* clean TiN (100) facet, reaction MoCl5 → MoCl4* + Cl* at a full inhibitor layer of hexanethiol (bound by HexSH → C6H13S* + ½ H2; 5.6 per nm²), in-plane cell area 1.78 nm², pressure of the gas 10 Pa: transition-state theory on optB88-vdW//r2SCAN+rVV10 (remark: not checked against measurements; from a constrained structure, not a true saddle; the adsorbed precursor is ionized, so this holds only at about one per cell; the inhibitors move aside, over an unknown barrier; the top may be a constrained point on the way into the layer; with estimated vibrations) log10 of the rate constant of the reaction from the adsorbed state in s⁻¹ (400 °C) -11.9
* *COOH → *CO2 + *H on TaSi2(10-12) (Si-terminated): rev-vdW-DF2 (remark: this method missed its lab check) activation barrier from the adsorbed reactant 0.73 eV
* SrZrO3 crystallized in a perovskite lattice, P-1 phase, (110) film, biaxial strain of 0%: r2SCAN+rVV10 (remark: not checked against measurements) effective coordination number of Zr 6, largest displacement of Zr from its ideal site 0.00 Å, largest displacement of O from its ideal site 0.45 Å
* amorphous InGaZnO4 (cooled at 3 K/ps), O atom (bonded to 2 Ga and 1 Zn; 3.25 Å from the defect) at an O vacancy holding one H (charge -1; as H on metal; the missing O was bonded to 1 In, 1 Ga and 2 Zn; nearest metals Ga at 1.2 Å, Ga at 1.7 Å, Ga at 2.8 Å, Zn at 3.0 Å and In at 3.3 Å): LAK on r2SCAN geometries (remark: such values missed their lab check; a learned potential made the glass; it may ionize in a larger cell; metals trap two of the electrons, and in HSE06 such forms are almost never as stable as charge +1) quadrupole coupling C_Q of ¹⁷O 4.75 MHz
* gas-phase ligand exchange via proton transfer Rh(CH2CHCH2)3 + (CH3)3CNH2 → Rh((CH3)3CNH)(CH2CHCH2)2 + CH3CHCH2: transition-state theory with Eckart tunneling on ωB97M-V//ωB97X-D3(BJ) (remark: this method missed its lab check on rates) log10 of the rate constant in cm³ molecule⁻¹ s⁻¹ (100 °C, high-pressure limit) -29.0, log10 of the rate constant in cm³ molecule⁻¹ s⁻¹ (200 °C, high-pressure limit) -26.4, log10 of the rate constant in cm³ molecule⁻¹ s⁻¹ (300 °C, high-pressure limit) -24.6, log10 of the rate constant in cm³ molecule⁻¹ s⁻¹ (400 °C, high-pressure limit) -23.4
* hydroxylated (101) surface of α-cristobalite SiO2, 4.9 OH nm⁻², all single silanols, reaction O-SiMe3* + O → O-SiMe2(CH2)* + OH (hydrogen abstraction by a radical; following O-H* + SiMe3(NMe2) → O-SiMe3* + HNMe2; the grafted Si is bonded to one O of the surface), 1.63 nm² supercell: r2SCAN+rVV10 (remark: not checked against measurements) activation barrier (from the adsorbed state) 0.02 eV, transition-state energy (relative to the separated reactants) -0.02 eV, reverse barrier (from the adsorbed products) 0.35 eV, overall barrier (largest rise from any state to a later one, desorption included) 0.17 eV
* threefold-coordinated Ga atom with one dangling bond and three N neighbours, near the interface between SiO2 and the polar faces of GaN, 0.7 Å into the GaN from interface 1, the Ga face, (0001), of GaN against SiO2, total charge +1, reaction: Ga-H + H on an anion → bare Ga + H2: r2SCAN + transition-state theory with a kT/h prefactor (remark: one path at one site in one model; not checked against measurements) log10 of the zero-point-corrected forward rate per second (at 125 °C) 9.9, log10 of the zero-point-corrected forward rate per second (at 400 °C) 11.4
* LuRuGe in Pnma, no. 62, r²SCAN meta-GGA geometry, axes labelled c, a, b from longest to shortest: r2SCAN + spin-orbit coupling + Boltzmann transport with a constant mean free path (remark: not checked against measurements) transverse orbital magnetoresistance Δρ/ρ (averaged over three axes, with field times mean free path at 100 T nm) 2.0 %, transverse orbital magnetoresistance Δρ/ρ (averaged over three axes, with field times mean free path at 1000 T nm) 51 %, longitudinal orbital magnetoresistance Δρ/ρ (averaged over three axes, with field times mean free path at 100 T nm) 0.69 %, longitudinal orbital magnetoresistance Δρ/ρ (averaged over three axes, with field times mean free path at 1000 T nm) 16 %